Relaxed structures from a DFT study of Cu on In's site at the P core of the perfect 60° dislocation in InP (F-43m)

They can include metastable forms and reference structures, such as a clean host or a free molecule. Learned potentials proposed many of the starting structures, and made any amorphous part.

The defect in the dipole's cell (CuIn287P288, charge -2), relaxed in r2SCAN:
576
Lattice="19.6787 -20.5315 -0.9592 23.5939 20.5315 0.4259 0 0 16.707" pbc="T T T"
P 23.933 -3.853 -0.064
In 19.045 -2.981 -0.07
In 26.343 -2.994 -0.058
P 16.707 -3.888 0.035
P 21.712 -7.263 0.122
P 29.091 -7.196 0.135
In 24.116 -6.415 0.089
P 31.575 -3.572 0.091
P 21.523 -17.545 0.211
In 23.987 -16.683 0.193
P 24.141 -14.105 0.223
In 26.586 -13.272 0.225
P 26.644 -10.679 0.19
In 21.779 -9.826 0.199
In 29.078 -9.813 0.213
In 16.902 -6.424 0.205
In 31.518 -6.231 0.19
P 11.403 -0.631 0.23
In 16.816 -16.689 0.27
P 16.951 -14.133 0.338
In 19.349 -13.25 0.262
P 19.379 -10.692 0.26
In 14.62 -9.849 0.398
P 14.547 -7.321 0.407
In 12.03 -3.086 0.44
In 34.208 -2.897 0.41
P 12.241 -10.713 0.536
In 9.809 -6.606 0.644
P 42.147 -0.476 0.585
In 37.479 0.43 0.617
P 35.002 -0.419 0.7
P 7.394 -7.313 0.751
P 9.774 -4.121 0.79
In 5.406 -2.987 0.842
P 38.004 2.952 0.772
In 33.449 4.068 0.943
In 35.858 7.305 0.891
P 33.44 6.572 1.002
P 6.032 -0.468 1.135
In 1.34 0.443 1.089
In 8.542 0.354 1.135
P 31.09 3.185 1.07
In 31.01 10.71 1.101
P 9.207 2.878 1.188
P 11.772 6.242 1.249
In 28.661 7.364 1.175
P 28.617 9.882 1.205
In 11.778 3.583 1.266
P 26.314 6.422 1.303
In 14.183 7.197 1.315
P 14.209 9.818 1.254
P 21.49 9.808 1.341
In 16.646 10.665 1.322
In 23.89 10.697 1.305
P 23.957 13.247 1.344
P 16.727 13.25 1.327
In 26.358 14.163 1.283
P 16.854 2.947 1.437
In 26.449 3.88 1.355
P 19.116 6.383 1.378
In 21.52 7.249 1.367
In 19.179 14.087 1.366
P 19.411 16.649 1.435
P 26.554 16.703 1.38
In 21.887 17.532 1.425
P 14.918 -0.565 1.451
P 24.109 2.956 1.465
In 19.258 3.817 1.467
In 17.253 0.393 1.627
P 22.163 -0.468 1.718
P 29.323 -0.422 1.712
In 24.525 0.424 1.707
P 20.28 -3.856 2.039
In 22.66 -2.995 1.999
In 31.42 0.864 2.033
P 27.679 -3.808 2.066
In 15.484 -3.013 2.102
In 30.12 -2.899 2.117
P 25.374 -7.251 2.189
In 20.485 -6.408 2.204
In 27.796 -6.388 2.206
In 20.366 -16.673 2.302
P 20.526 -14.11 2.346
In 22.946 -13.246 2.311
P 22.992 -10.675 2.289
P 30.278 -10.732 2.314
In 25.414 -9.828 2.271
P 18.108 -7.282 2.293
P 32.73 -7.168 2.302
P 17.941 -17.578 2.351
In 15.807 -13.24 2.437
In 18.188 -9.829 2.353
P 15.806 -10.701 2.475
In 13.353 -6.479 2.508
In 35.205 -6.395 2.452
P 13.204 -3.96 2.511
P 35.394 -3.816 2.506
In 11.045 -9.903 2.641
In 37.92 -3.001 2.567
P 11.008 -7.399 2.711
P 38.568 -0.492 2.699
In 41.028 0.42 2.676
In 34.048 0.677 2.83
In 6.291 -6.432 2.871
In 8.765 -3.181 2.921
In 36.952 3.917 2.873
P 6.361 -3.901 2.985
P 34.556 3.161 3.01
P 37.012 6.444 2.965
In 32.259 7.385 3.106
P 2.449 -0.435 3.191
In 4.927 0.441 3.214
In 29.916 4.055 3.171
P 29.868 6.56 3.25
P 32.213 9.893 3.174
P 9.521 -0.735 3.274
P 5.481 2.982 3.251
In 7.991 3.777 3.271
P 8.105 6.37 3.279
In 10.568 7.173 3.325
In 13.004 10.736 3.327
In 27.45 10.738 3.308
In 13.543 0.243 3.41
P 13.133 2.831 3.378
P 27.648 3.009 3.449
P 15.451 6.362 3.42
In 25.116 7.284 3.395
P 17.863 9.804 3.417
P 25.071 9.83 3.389
In 20.286 10.663 3.43
P 27.482 13.268 3.371
In 22.791 14.11 3.439
In 15.545 3.77 3.493
In 22.895 3.838 3.542
P 22.738 6.392 3.459
In 17.872 7.227 3.458
P 20.367 13.227 3.453
P 23.017 16.664 3.519
In 25.453 17.576 3.477
P 20.516 2.961 3.575
P 18.542 -0.464 3.758
P 25.761 -0.475 3.831
In 20.912 0.418 3.771
In 28.078 0.498 3.762
P 23.933 -3.853 4.112
In 19.042 -2.982 4.105
In 26.343 -2.994 4.118
P 16.702 -3.888 4.21
P 21.712 -7.264 4.299
P 29.091 -7.196 4.312
In 24.116 -6.415 4.266
P 31.575 -3.572 4.267
P 21.52 -17.541 4.389
In 16.815 -16.689 4.449
In 23.983 -16.674 4.383
P 24.14 -14.1 4.401
In 19.35 -13.25 4.44
In 26.587 -13.272 4.404
P 19.379 -10.692 4.437
P 26.644 -10.679 4.367
In 21.779 -9.827 4.376
In 29.078 -9.813 4.39
In 16.902 -6.424 4.381
In 31.518 -6.231 4.367
P 11.414 -0.633 4.414
P 16.951 -14.133 4.515
In 14.619 -9.848 4.575
P 14.546 -7.32 4.585
In 12.05 -3.089 4.63
In 34.208 -2.897 4.587
P 12.24 -10.711 4.714
In 9.821 -6.613 4.822
P 42.142 -0.473 4.763
In 37.478 0.43 4.795
P 7.407 -7.329 4.947
P 35.001 -0.419 4.876
P 38.004 2.952 4.949
P 9.794 -4.127 4.988
In 5.363 -2.946 5.109
In 33.449 4.069 5.12
In 35.858 7.306 5.069
P 31.09 3.186 5.247
P 33.439 6.574 5.18
P 6.035 -0.454 5.323
In 8.566 0.362 5.342
In 1.331 0.452 5.284
In 31.018 10.692 5.285
P 9.21 2.885 5.37
In 11.785 3.589 5.447
P 11.773 6.244 5.427
In 28.661 7.361 5.353
P 14.209 9.819 5.431
P 28.619 9.879 5.386
In 26.449 3.879 5.532
P 26.314 6.421 5.48
In 14.185 7.199 5.493
In 21.52 7.249 5.545
P 21.489 9.809 5.519
In 16.646 10.666 5.5
In 23.89 10.695 5.485
P 23.955 13.247 5.525
P 16.728 13.251 5.504
In 19.179 14.087 5.545
In 26.356 14.152 5.478
P 14.92 -0.565 5.63
P 16.855 2.948 5.614
P 24.109 2.956 5.642
In 19.259 3.818 5.644
P 19.116 6.384 5.556
P 19.406 16.649 5.613
P 26.543 16.7 5.573
In 21.875 17.536 5.617
In 17.256 0.394 5.804
P 22.163 -0.468 5.895
P 29.324 -0.421 5.889
In 24.525 0.423 5.884
P 20.279 -3.856 6.214
P 27.679 -3.808 6.243
In 22.659 -2.995 6.174
In 31.42 0.866 6.211
In 15.489 -3.013 6.283
In 30.121 -2.898 6.293
In 25.414 -9.828 6.448
P 25.374 -7.251 6.366
In 20.485 -6.408 6.381
In 27.796 -6.387 6.383
P 17.941 -17.577 6.528
In 20.367 -16.673 6.487
P 20.526 -14.109 6.523
In 22.947 -13.248 6.494
P 22.993 -10.677 6.466
P 30.278 -10.732 6.491
In 18.189 -9.83 6.53
P 18.108 -7.283 6.47
P 32.73 -7.167 6.479
In 15.807 -13.24 6.614
In 35.205 -6.395 6.63
P 15.806 -10.701 6.651
In 13.354 -6.477 6.689
P 13.21 -3.958 6.704
P 35.394 -3.816 6.683
In 37.92 -3.001 6.749
In 11.045 -9.901 6.821
P 11.009 -7.397 6.896
P 38.567 -0.492 6.876
In 41.027 0.421 6.86
In 34.048 0.678 7.007
In 6.292 -6.434 7.063
In 8.768 -3.186 7.117
In 36.953 3.917 7.05
P 37.012 6.444 7.142
P 6.364 -3.904 7.193
P 34.557 3.161 7.186
In 29.916 4.056 7.348
In 32.259 7.386 7.287
P 2.448 -0.434 7.372
In 4.927 0.438 7.424
P 5.482 2.981 7.431
P 29.868 6.561 7.429
P 32.215 9.894 7.364
P 9.517 -0.736 7.474
In 7.991 3.776 7.46
P 8.105 6.37 7.458
In 10.568 7.173 7.505
In 13.004 10.736 7.505
In 27.45 10.738 7.491
In 13.545 0.241 7.59
P 13.134 2.831 7.558
P 27.648 3.01 7.627
P 15.451 6.362 7.598
P 22.738 6.392 7.636
In 17.873 7.228 7.635
In 25.117 7.285 7.573
P 17.864 9.805 7.594
P 25.072 9.83 7.568
In 20.286 10.663 7.609
P 20.368 13.227 7.631
P 27.482 13.269 7.559
In 22.792 14.11 7.627
In 15.545 3.771 7.671
In 22.895 3.839 7.719
P 23.016 16.665 7.7
In 25.452 17.577 7.69
P 20.517 2.962 7.752
P 18.542 -0.463 7.936
In 20.912 0.419 7.948
In 28.078 0.499 7.939
P 25.762 -0.475 8.007
P 23.933 -3.853 8.289
In 19.047 -2.981 8.283
In 26.343 -2.994 8.295
In 24.116 -6.415 8.442
P 16.709 -3.888 8.388
P 31.575 -3.572 8.444
P 26.644 -10.679 8.543
P 21.712 -7.263 8.475
P 29.091 -7.195 8.488
In 31.518 -6.23 8.544
P 21.524 -17.544 8.567
In 16.816 -16.689 8.627
In 23.991 -16.688 8.577
P 24.142 -14.108 8.58
In 19.35 -13.251 8.618
In 26.586 -13.272 8.583
P 19.379 -10.692 8.614
In 21.779 -9.826 8.553
In 29.078 -9.813 8.567
In 16.902 -6.425 8.559
P 11.417 -0.628 8.599
P 16.952 -14.133 8.692
In 14.62 -9.849 8.752
P 14.547 -7.321 8.763
In 12.036 -3.087 8.82
In 34.208 -2.897 8.764
P 12.242 -10.712 8.892
P 42.145 -0.475 8.94
In 9.81 -6.599 9.002
In 37.479 0.43 8.973
P 7.398 -7.31 9.148
P 35.001 -0.419 9.053
P 38.004 2.953 9.125
P 9.781 -4.116 9.194
In 35.858 7.306 9.246
In 33.45 4.068 9.298
In 5.407 -2.988 9.371
P 31.09 3.185 9.424
P 33.44 6.572 9.359
P 6.036 -0.463 9.513
In 1.338 0.445 9.478
In 8.551 0.356 9.547
In 28.662 7.367 9.532
In 31.013 10.714 9.471
P 9.21 2.882 9.553
In 11.78 3.586 9.626
P 11.773 6.243 9.605
P 14.209 9.818 9.608
P 28.619 9.885 9.569
In 26.449 3.882 9.709
P 19.117 6.384 9.733
P 26.315 6.424 9.658
In 14.184 7.198 9.67
In 21.521 7.25 9.722
P 21.491 9.809 9.696
In 16.646 10.666 9.678
In 23.891 10.698 9.666
P 23.959 13.248 9.706
P 16.728 13.25 9.681
In 19.179 14.088 9.725
In 26.36 14.164 9.675
P 14.921 -0.565 9.808
P 16.854 2.949 9.792
P 24.11 2.957 9.82
In 19.259 3.818 9.822
P 19.41 16.649 9.792
P 26.554 16.704 9.766
In 21.885 17.532 9.808
In 17.255 0.395 9.981
P 22.163 -0.468 10.072
P 29.323 -0.421 10.066
In 24.526 0.425 10.061
P 20.281 -3.856 10.392
P 27.679 -3.808 10.42
In 22.661 -2.995 10.352
In 31.42 0.865 10.387
P 25.374 -7.25 10.543
In 15.492 -3.012 10.458
In 30.121 -2.898 10.47
P 22.993 -10.676 10.642
In 25.414 -9.828 10.625
P 18.109 -7.282 10.648
In 20.486 -6.408 10.558
In 27.797 -6.387 10.56
P 17.942 -17.579 10.705
In 20.37 -16.675 10.663
P 20.527 -14.111 10.7
In 22.947 -13.247 10.667
P 30.278 -10.731 10.668
In 18.189 -9.829 10.707
P 32.73 -7.167 10.656
In 15.808 -13.24 10.791
P 15.806 -10.702 10.828
In 35.204 -6.395 10.806
In 13.349 -6.48 10.866
P 13.217 -3.961 10.877
P 35.394 -3.816 10.859
In 37.92 -3.002 10.924
In 11.044 -9.898 10.996
In 41.031 0.418 11.038
P 11.005 -7.396 11.071
P 38.568 -0.493 11.053
In 6.285 -6.313 11.247
In 34.048 0.677 11.184
In 36.953 3.917 11.227
In 8.674 -3.187 11.318
P 37.013 6.444 11.319
P 34.557 3.159 11.363
P 6.27 -3.812 11.548
P 2.459 -0.446 11.548
In 29.917 4.056 11.524
In 32.258 7.388 11.463
P 32.214 9.895 11.539
P 5.493 2.951 11.612
In 7.985 3.777 11.643
P 8.107 6.372 11.634
P 29.869 6.56 11.605
P 9.503 -0.746 11.671
In 4.955 0.376 11.66
P 13.131 2.827 11.734
In 10.568 7.173 11.682
P 25.078 9.836 11.745
In 13.004 10.737 11.681
In 27.453 10.764 11.67
P 27.497 13.287 11.747
In 13.527 0.233 11.762
P 27.648 3.01 11.803
In 15.541 3.768 11.848
P 15.45 6.36 11.774
P 22.74 6.395 11.813
In 17.871 7.226 11.812
In 25.118 7.291 11.75
P 17.864 9.803 11.771
In 20.286 10.663 11.787
P 20.368 13.225 11.809
In 22.791 14.112 11.809
P 20.517 2.963 11.929
In 22.896 3.841 11.896
P 23.036 16.659 11.881
In 25.504 17.547 11.931
P 18.543 -0.463 12.113
In 20.913 0.419 12.124
In 28.078 0.499 12.116
P 25.762 -0.475 12.184
P 23.933 -3.852 12.466
In 19.046 -2.981 12.46
In 26.343 -2.994 12.472
In 24.116 -6.415 12.619
P 16.709 -3.887 12.566
P 31.575 -3.572 12.621
P 21.528 -17.546 12.743
In 23.996 -16.683 12.732
P 26.644 -10.677 12.72
In 21.779 -9.826 12.729
In 29.078 -9.812 12.743
P 21.712 -7.263 12.652
P 29.091 -7.195 12.665
In 16.901 -6.424 12.735
In 31.518 -6.23 12.72
In 16.816 -16.69 12.802
P 24.142 -14.104 12.754
In 19.35 -13.251 12.793
In 26.586 -13.27 12.757
P 19.38 -10.692 12.791
P 11.405 -0.626 12.786
P 16.952 -14.133 12.869
In 14.619 -9.849 12.928
P 14.547 -7.321 12.939
In 34.208 -2.897 12.941
In 12.036 -3.081 12.981
P 12.241 -10.712 13.067
P 42.149 -0.48 13.117
In 37.479 0.43 13.149
In 9.8 -6.6 13.177
P 35.001 -0.42 13.23
P 7.388 -7.305 13.304
P 9.792 -4.121 13.349
P 38.005 2.952 13.302
In 35.858 7.306 13.422
Cu 5.364 -2.954 13.454
In 33.449 4.068 13.474
P 33.44 6.572 13.534
In 1.347 0.44 13.64
P 31.09 3.185 13.6
In 31.009 10.724 13.639
P 6.009 -0.691 13.686
In 8.403 0.338 13.688
P 9.198 2.852 13.724
In 28.661 7.367 13.707
P 28.619 9.884 13.74
In 11.764 3.571 13.798
P 11.77 6.235 13.78
P 26.315 6.423 13.834
In 14.18 7.195 13.846
P 14.208 9.816 13.784
In 23.898 10.712 13.839
In 26.369 14.262 13.835
In 26.449 3.881 13.886
P 19.118 6.385 13.909
In 21.522 7.253 13.898
P 21.497 9.813 13.872
In 16.644 10.664 13.853
P 16.726 13.249 13.857
P 23.982 13.261 13.879
In 19.177 14.086 13.899
P 26.787 16.762 13.924
P 14.92 -0.565 13.981
P 16.855 2.948 13.968
P 24.109 2.957 13.996
In 19.259 3.819 13.998
P 19.407 16.647 13.967
In 21.883 17.525 13.971
P 22.163 -0.468 14.249
P 29.323 -0.421 14.242
In 17.254 0.395 14.157
In 24.525 0.425 14.238
In 22.66 -2.995 14.529
P 20.281 -3.856 14.569
P 27.679 -3.808 14.597
In 15.489 -3.011 14.635
In 30.121 -2.898 14.647
In 31.42 0.865 14.565
P 25.374 -7.25 14.72
In 20.485 -6.408 14.734
In 27.797 -6.387 14.736
In 20.37 -16.675 14.833
In 22.947 -13.247 14.842
P 22.993 -10.676 14.819
P 30.278 -10.732 14.844
In 25.414 -9.828 14.801
P 18.108 -7.282 14.824
P 32.73 -7.167 14.833
P 17.943 -17.579 14.881
P 20.527 -14.11 14.876
In 18.189 -9.829 14.883
In 15.808 -13.24 14.968
P 15.806 -10.702 15.005
In 13.348 -6.479 15.04
In 35.204 -6.395 14.983
P 13.213 -3.961 15.046
P 35.393 -3.816 15.037
In 37.919 -3.002 15.099
In 11.043 -9.9 15.172
P 11.005 -7.398 15.244
P 38.568 -0.493 15.23
In 41.031 0.418 15.207
P 6.267 -3.802 15.34
In 6.282 -6.317 15.402
In 8.678 -3.179 15.449
In 34.048 0.676 15.361
In 36.953 3.917 15.403
P 34.557 3.16 15.54
P 37.013 6.444 15.495
In 32.258 7.387 15.637
P 2.465 -0.451 15.722
In 4.959 0.404 15.691
In 29.916 4.055 15.701
P 32.213 9.894 15.706
P 9.515 -0.741 15.785
P 5.49 2.966 15.779
In 7.988 3.777 15.796
P 8.107 6.372 15.809
P 29.868 6.56 15.781
In 27.451 10.761 15.837
In 13.533 0.238 15.935
P 13.131 2.829 15.907
In 10.568 7.173 15.854
In 25.117 7.29 15.925
P 17.863 9.803 15.947
P 25.076 9.834 15.919
In 13.004 10.736 15.857
P 27.495 13.284 15.894
In 25.508 17.546 15.941
P 27.648 3.009 15.979
In 15.541 3.769 16.023
P 15.45 6.36 15.95
P 22.739 6.394 15.989
In 17.871 7.226 15.988
In 20.286 10.663 15.959
P 20.368 13.225 15.983
In 22.791 14.112 15.965
P 23.039 16.659 16.045
P 20.517 2.962 16.105
In 22.895 3.84 16.072
P 18.542 -0.463 16.289
In 20.912 0.419 16.301
In 28.078 0.498 16.292
P 25.761 -0.475 16.361
